diamond (C), defect pair of substitutional Be and substitutional N, charge 0, spin 1/2, about Cs symmetry, nucleus: Be with 1 N at 1.62 Å and 3 C at 1.64 to 1.77 Å, part of the defect, 1.77 Å from the atom with the most spin
functional: HSE
p-orbital spin population in the atom's PAW sphere: 0.096 electrons

α-cristobalite SiO2 (101) with silanol number αOH = 4.9 nm⁻² (single silanols), O atom (in CH3O3Zn; bonded to 2 O) of the adsorbed product of the step O-ZnMe* + O3 → O-Zn(OOOMe)* (earlier: ZnMe2 binds at O-H and loses Me as CH4), θ = 0.61 nm⁻²
functional: r2SCAN on r2SCAN+rVV10 geometries
remark: the product may have lower forms; less sure, as electrons probably drifted into a level that the hole pulls down
q_Bader(O) with the core hole (hole charge included): 0.03 e
core-hole-induced increase in the adsorbate's Bader electron count (overestimates CT): 0.16

monoclinic (P21/c) HfO2 with La on 6.25% of the cation sites and compensating vacancies on 1.56% of the O sites, with the dopants filling adjacent cation planes in turn, normal to the polar phase's b axis, stress-free, Hf30La2O63 cell
functional: r2SCAN+rVV10
average transverse effective charge Z*T of La: 4.28 e
average transverse effective charge Z*T of Hf: 5.12 e
average transverse effective charge Z*T of O: -2.57 e

protonolysis reaction Ta(CH3)3(NH2)Cl(g) + NH3(g) → Ta(CH3)3(NH2)2(g) + HCl(g)
functional: transition-state theory with Eckart tunneling on CCSD(T)//ωB97X-D3(BJ)
remark: the same calculation in ωB97M-V missed its lab check on rates; a lower saddle may exist; its basis overbinds saddles with such heavy atoms, so the barrier is probably too low
log10 of the high-pressure-limit rate constant (cm³ molecule⁻¹ s⁻¹) at 100 °C: -23.9
log10 of the high-pressure-limit rate constant (cm³ molecule⁻¹ s⁻¹) at 200 °C: -21.8
log10 of the high-pressure-limit rate constant (cm³ molecule⁻¹ s⁻¹) at 300 °C: -20.3
log10 of the high-pressure-limit rate constant (cm³ molecule⁻¹ s⁻¹) at 400 °C: -19.3

A-type La2O3, substitutional Y on the La site, charge +1, spin 1/2, about C1 symmetry, nucleus: O with 5 La at 2.77 to 2.85 Å, 1 Y at 2.92 Å and 6 O at 2.96 to 3.14 Å, with the most spin
functional: PBEsol on HSE06 geometries
isotropic hyperfine parameter a for ¹⁷O: -15.8 MHz
A_dip(¹⁷O) (A∥ = A_iso + 2A_dip): -65.0 MHz
¹⁷O quadrupolar coupling constant CQ: -7.94 MHz
N↑ − N↓ in the atom's Voronoi cell: 0.470 electrons

atomic H adsorbed on Si-terminated Mo3Si(110) precovered with 14.8 Si per nm², 1.35 nm² cell
functional: rev-vdW-DF2
remark: this method missed its lab check on clean surfaces; the surface itself rearranges; the layer has a lower arrangement that the search missed
formation energy relative to H2(g): -0.25 eV
ΔΔE_ads vs. clean surface (positive = weaker binding): -0.16 eV

HBr adsorbed on the clean m-WO3(001) surface, coverage 0.92 per nm², reacted: split into Br (on W) and H (on O), 1 Br-H bond opened
functional: rev-vdW-DF2//r2SCAN+rVV10
remark: not checked against measurements; other products may be lower
reactive adsorption energy from the gas (negative if exothermic): -0.59 eV

LiNbO3-type LiTaO3, substitutional Be on the Ta site
functional: HSE
remark: this charge state isn't settled
nearest-neighbour distance dNN of Be (neighbour: O), charge 0: 1.59 angstrom
off-center displacement of Be (charge state 0): 0.84 angstrom
nearest-neighbour distance dNN of Be (neighbour: O), charge -3: 1.57 angstrom
off-center displacement of Be (charge state -3): 0.86 angstrom

an extra Ir atom in amorphous sp²-bonded BN, charge +2, Fermi level at mid-gap, mean over cells' lowest sites
functional: PBEsol on r2SCAN geometries
remark: not checked against measurements; the glass is a bond-switching model; the glass settled further in some cells; an electronic state is unsure
E_sol (ref. bulk Ir): 3.86 eV
formation energy with μ_Ir set to the energy of an isolated Ir atom: -4.52 eV

reaction Rh(cod)(Cp)* + O* → Rh(cyclo[CCHCHCHCH])(cod)* + OH* on Rh(100), cod: 1,5-cyclooctadiene
functional: harmonic transition-state theory on optB88-vdW//rev-vdW-DF2
remark: the same calculation in rev-vdW-DF2 missed its lab check on barriers; an adsorbate's ring lies on the surface, and has nearly left its metal
log10 of the reverse rate constant in s⁻¹ at 300 °C, per site at unit coverages: -13.7

Si-I, defect pair of substitutional Au and substitutional Ga, charge -1, spin 1/2, about Cs symmetry, nucleus: Si with 4 Si at 2.32 to 2.36 Å, 4.69 Å from the atom with the most spin, mean of 2 alike
functional: r2SCAN on HSE06 geometries
remark: the isotropic part lacks core polarization
²⁹Si isotropic hyperfine coupling constant: -17.2 MHz
axial spin-dipolar term b of the ²⁹Si A-tensor (A∥ = a_iso + 2b): -2.67 MHz

hydroxylated monoclinic ZrO2 (-111) facet with 4.5 μ-OH groups per nm², surface Zr atom (bonded to 6 O, and to Cl of the adsorbate; 1.5 Å below the adsorbate-free surface's top heavy atom; one of 2 alike) beside intact adsorbed SiHCl3, θ = 0.75 nm⁻²
functional: HSE06 ΔSCF on r2SCAN+rVV10 geometries
remark: its lab check passed, but had no case like this; at best metastable, as a reacted form is lower; a bond of the surface opens; less sure for a transition metal in a compound
Zr 3d5/2 binding energy shift relative to the substrate peak: 0.18 eV

gaseous Cu(acac)(NCMe), name: (acetonitrile)(acetylacetonato)copper
functional: binary-encounter-Bethe (BEB) theory on G0W0 levels//ωB97X-D3(BJ)
remark: not checked against measurements
electron-impact ionization rate constant (Maxwellian EEDF, Te = 2 eV): 1.2e-15 m³/s
electron-impact ionization rate constant (Maxwellian EEDF, Te = 3 eV): 7.3e-15 m³/s
electron-impact ionization rate constant (Maxwellian EEDF, Te = 5 eV): 4e-14 m³/s
electron-impact ionization rate constant (Maxwellian EEDF, Te = 10 eV): 1.9e-13 m³/s

hydroxylated wurtzite ZnO(10-10), with 3.0 terminal OH, 3.0 bridging OH and 3.0 H2O per nm², Cl atom (in AlCl2; bonded to Al; one of 2 alike) of the adsorbed product of the step O-H* + AlCl3 → O-AlCl2* + HCl, coverage 0.75 per nm²
functional: HSE06 ΔSCF on r2SCAN+rVV10 geometries
remark: not checked against measurements; the product may have lower forms
ΔBE(Cl 2p3/2) vs. Cl bonded to Al in AlCl3(g): -2.76 eV

surface formed by adsorbing HF on bare rutile SnO2(110) at an areal density of 7.0 nm⁻², 1.29 nm² surface cell
functional: RPBE//r2SCAN+rVV10
remark: sensitive to the slab's thickness
ΔE_vac vs. the unmodified surface (referenced to the potential deep in the slab): 0.55 eV

amorphous In-Ga-Zn oxide (In:Ga:Zn = 2:3:1), O atom (neighbours Ga at 1.85 Å (which has 4 O), Zn at 2.02 Å (4 O), Ga at 2.15 Å (6 O), In at 2.17 Å (5 O); 3.77 Å from the defect) at an O vacancy (charge +2; the missing O was bonded to 1 In, 2 Ga and 1 Zn; nearest metals In at 2.0 Å, Ga at 2.0 Å, Zn at 2.2 Å, Ga at 2.4 Å and Ga at 3.4 Å)
functional: LAK on r2SCAN geometries
remark: such values missed their lab check; a learned potential made the glass; includes a lasting rearrangement of the glass
¹⁷O C_Q: -2.06 MHz
quadrupolar asymmetry: 0.26